Nb2ZnAl3 [P63/mmc] by MS1 (remark: doubtful: it includes the strain energy of another functional's geometry) → formation energy -0.35 eV/atom
orthorhombic La₂CoPtGe₄ [Amm2] by PBEsol (remark: without LO-TO splitting) → top zone-centre optical mode 275 cm⁻¹
Ta3Nb5P8 [P1], neutral Ta vacancy (site 1 of 2), 32-atom cell, from the pure elements by PBEsol → formation energy 4.73 eV
monoclinic Pd₂Au₆Al (1 0 0) [C2/m], 14.1 Å thick film by PBEsol → electron work function 5.09 eV
LaY₄Al₂, (112̄0)-oriented film, about 8 Å thick, orientation given in the ordered crystal's axes, with cadmium in place of the outermost aluminum by PBEsol → average nearest-neighbor distance 3.081 Å, thickness between the outermost atoms 5.736 Å, distance from a substituted site to the nearest host atom in the film 3.041 Å
hexagonal La₂CuZnSi₂ [P6̄m2] by r2SCAN+SOC (remark: doubtful: it includes the strain energy of another functional's geometry) → formation energy -0.69 eV/atom
rhombohedral Sc₈C₃O [R3̄m], neutral O vacancy defect, 48-atom supercell by HISS → electronic density of states near the Fermi level (within about 0.4 eV) 0.474 states/eV per atom
orthorhombic MgPtPdAg [Pmmm], neutral Pd antisite on the Mg site, 32-atom supercell by SOGGA11 → electronic density of states near the Fermi level (within about 0.4 eV) 0.489 states/eV per atom